DFT results

Crystal, System, Theory, Remark, Atomic charge of Ga from Bader analysis [e], Total Bader charge on the ligands [e], Ga atom outward displacement [Å], Minimum Ga-surface bond length [Å], Number of bonds anchoring the gallium atom to the surface that remain
GaF3(01-12) at its fivefold site, "top Ga atom (originally bonded to 5 F) carrying 2 NMe3, 2.01 nm² cell", r2SCAN+rVV10, a state may be metastable, 2.03, 0.46, 2.85, 1.98, 3
β-Ga2O3(010) slab with a fluorinated surface holding 11.6 F per nm², "top Ga atom (originally bonded to 3 F and 2 O) carrying 3 tfac (the surface has 3 F fewer; tfac = trifluoroacetylacetonate), 1.37 nm² surface cell", r2SCAN+rVV10, "a state may be metastable; crowded by its periodic images; the surface is metastable, as it has a lower form", 2.11, -1.73, 3.07, 1.93, 1